DFT results

half-Heusler BiLaPd by r2SCAN+rVV10 => average partial charge on lanthanum by Bader partitioning 1.53 e, average partial charge on palladium by Bader partitioning -0.88 e, average partial charge on bismuth by Bader partitioning -0.64 e
BaAu2GaGe [P4/nmm] by r2SCAN meta-GGA => average partial charge on barium by Bader partitioning 1.33 e, average partial charge on gold by Bader partitioning -0.88 e, average partial charge on gallium by Bader partitioning 0.39 e, average partial charge on germanium by Bader partitioning 0.06 e